Computed values

When InNaO (P4/mmm) (+0.5% biaxial strain in the (001) plane) is calculated with PBEsol, the theoretical band gap is 0.00 eV.

We ran PBEsol on the Nb-Ru-Cu-Al compound NbRuCuAl (Pmmm) and found that its theoretical band gap is 0.00 eV.

When magnesium cadmium zinc sulfide (MgCdZnS₃) (P3m1) is calculated with HSE06@PBE, the theoretical band gap is 1.75 eV.

We ran PBE on As1 Ga2 In3 P4 (R3m) and found that its theoretical band gap is 0.30 eV.

We ran PBEsol on F4 K2 O1 Te1 (Cmcm) (at 4.5 gigapascals) and found that its theoretical band gap is 4.60 eV.

Experiment gives unstrained SrTiO3 (cubic perovskite, Pm-3m) a band gap of 3.2 eV. When cubic SrTiO₃ (Pm3̄m) ((001)-plane biaxial strain: +0.75%) is calculated with GW (G₀W₀@PBE), the theoretical band gap is 3.25 eV.

When Ge1 Si7 (R3m) ((0001)-plane biaxial strain: -2.25%) is calculated with GFN1-xTB (tight binding), the theoretical band gap is 0.26 eV.

Measurements on unstrained As2 Se3 (amorphous) find an optical gap of 1.76 eV (298 K, Tauc gap). We ran HSE06@PBE on As2 Se3 (C2/m) ((100)-plane biaxial strain: -1%) and found that its theoretical band gap is 0.83 eV.